Computed values

wurtzite aluminium nitride, nearest-neighbor C_N–Vac_Al pair, net spin 0 μB at charge +2 and 1 μB at charge +1 / DD-r2SCAN (remark: it has rearranged away from the named sites; the same atoms are lower as another defect; one charge is never the lowest (negative U); an unsure charge correction; such barriers missed their lab check, and real ones can be far lower) / classical capture barrier from the configuration-coordinate curves (hole capture at charge +1) 1.84 eV / Marcus capture barrier (hole capture at charge +1) 0.76 eV
c-elemental silicon, nearest-neighbor Ge_Si–Zn_Si pair, net spin 1 μB at charge -1 and 0 μB at charge -2 / HISS (remark: such barriers missed their lab check, and real ones can be far lower) / classical capture barrier from the configuration-coordinate curves (electron capture at charge -1) 0.10 eV / Marcus capture barrier (electron capture at charge -1) 0.15 eV / Marcus capture barrier (hole capture at charge -2) 0.50 eV
wurtzite gallium mononitride in P6₃mc, nearest-neighbor Ca_Ga–P_N pair, net spin 0 μB at charge +3 and 1 μB at charge +2, in a metastable form at charge +3 / DFT-HSE06 (remark: it has rearranged away from the named sites; one charge is never the lowest (negative U); the same atoms are lower as another defect; such barriers missed their lab check, and real ones can be far lower) / classical capture barrier from the configuration-coordinate curves (hole capture at charge +2) 0.08 eV / Marcus capture barrier (hole capture at charge +2) 0.08 eV
alpha-aluminum(III) oxide, Ag_Al center, net spin 1 μB at charge +1 and 2 μB at charge 0 / DFT-HSE06 (remark: from an extrapolated curve; such barriers missed their lab check, and real ones can be far lower) / classical capture barrier from the configuration-coordinate curves (hole capture at charge 0) 0.05 eV
wurtzite zinc monoxide in P6₃mc, Bi_Zn center, net spin 1 μB at charge +2 and 0 μB at charge +1 / DFT-HSE06 (remark: such barriers missed their lab check, and real ones can be far lower) / classical capture barrier from the configuration-coordinate curves (electron capture at charge +2) 0.76 eV / Marcus capture barrier (electron capture at charge +2) 0.75 eV / classical capture barrier from the configuration-coordinate curves (hole capture at charge +1) 0.03 eV / Marcus capture barrier (hole capture at charge +1) 0.03 eV
zinc-blende GaAs in F-43m, Ga on As's site next to interstitial H, net spin 1 μB at charge 0 and 0 μB at charge -1 / DFT-r2SCAN (remark: such barriers missed their lab check, and real ones can be far lower) / classical capture barrier from the configuration-coordinate curves (electron capture at charge 0) 0.21 eV
α-quartz silicon(IV) oxide in P3₂21, nearest-neighbor C_O–Kᵢ pair, net spin 1 μB at charge 0 and 0 μB at charge -1 / DFT-r2SCAN (remark: from an extrapolated curve; such barriers missed their lab check, and real ones can be far lower) / classical capture barrier from the configuration-coordinate curves (hole capture at charge -1) 1.34 eV
ferroelectric orthorhombic hafnium(IV) oxide, W_Hf center, net spin 2 μB at charge -2 and 1 μB at charge -3 / HISS (remark: one charge is never the lowest (negative U); such barriers missed their lab check, and real ones can be far lower) / classical capture barrier from the configuration-coordinate curves (electron capture at charge -2) 0.07 eV / Marcus capture barrier (electron capture at charge -2) 0.03 eV
bixbyite diindium trioxide in Ia3̄, Te_O center, net spin 1 μB at charge +3 and 0 μB at charge +2, in a metastable form at charge +2 / DD-r2SCAN (remark: it has rearranged away from the named sites; one charge is never the lowest (negative U); the host also self-traps holes; from an extrapolated curve; such barriers missed their lab check, and real ones can be far lower) / classical capture barrier from the configuration-coordinate curves (hole capture at charge +2) 0.36 eV
beta-gallium sesquioxide, S_O center, on the O site with 3 Ga neighbours at a mean 1.91 Å, net spin 0 μB at charge +4 and 1 μB at charge +3, in a metastable form at charge +4 / DFT-r2SCAN (remark: it has rearranged away from the named sites; the same atoms are lower as another defect; one charge is never the lowest (negative U); the carrier changes its orbital on the way; from an extrapolated curve; such barriers missed their lab check, and real ones can be far lower) / classical capture barrier from the configuration-coordinate curves (electron capture at charge +4) 0.01 eV / Marcus capture barrier (electron capture at charge +4) 0.06 eV
beta-trisilicon tetranitride, nearest-neighbor Mg_Si–Si_N pair, on the N site with 3 Si neighbours at a mean 1.73 Å, net spin 1 μB at charge +2 and 0 μB at charge +1, in a metastable form at charge +2 / DD-r2SCAN (remark: such barriers missed their lab check, and real ones can be far lower) / classical capture barrier from the configuration-coordinate curves (hole capture at charge +1) 0.27 eV / Marcus capture barrier (hole capture at charge +1) 0.17 eV
boron nitride in F4̄3m, Fe_B center, net spin 0 μB at charge +1 and 1 μB at charge 0, in a metastable form at charge 0 / DD-r2SCAN (remark: a lower electronic state was found; such barriers missed their lab check, and real ones can be far lower) / classical capture barrier from the configuration-coordinate curves (hole capture at charge 0) 1.29 eV / Marcus capture barrier (hole capture at charge 0) 1.00 eV
rhombohedral lanthanum aluminium oxide in R3̄c, Fe_Al center, net spin 3 μB at charge +2 and 2 μB at charge +1 / HISS (remark: the spin is unsure; such barriers missed their lab check, and real ones can be far lower) / classical capture barrier from the configuration-coordinate curves (hole capture at charge +1) 0.01 eV / Marcus capture barrier (hole capture at charge +1) 0.00 eV
zinc blende SiGe, Au_Si center, an ordered alloy, net spin 1 μB at charge 0 and 0 μB at charge -1 / HISS (remark: the spin is unsure; a lower electronic state was found; from an extrapolated curve; such barriers missed their lab check, and real ones can be far lower) / classical capture barrier from the configuration-coordinate curves (electron capture at charge 0) 0.77 eV / classical capture barrier from the configuration-coordinate curves (hole capture at charge -1) 0.35 eV
indium gallium zinc oxide in P2/m, nearest-neighbor Oᵢ–Oᵢ pair, with its cations ordered, net spin 0 μB at charge +2 and 1 μB at charge +1, in a metastable form at charge +2 / HISS (remark: a lower electronic state was found; one charge is never the lowest (negative U); the pair isn't bound at some charges; one vibration describes it poorly; such barriers missed their lab check, and real ones can be far lower) / classical capture barrier from the configuration-coordinate curves (electron capture at charge +2) 0.19 eV / classical capture barrier from the configuration-coordinate curves (hole capture at charge +1) 0.60 eV
4H-carborundum in P6₃mc, nearest-neighbor P_C–Sc_Si pair, on the quasi-cubic site of C and the quasi-cubic site of Si, net spin 1 μB at charge +1 and 0 μB at charge 0 / DD-r2SCAN (remark: from an extrapolated curve; such barriers missed their lab check, and real ones can be far lower) / classical capture barrier from the configuration-coordinate curves (hole capture at charge 0) 0.01 eV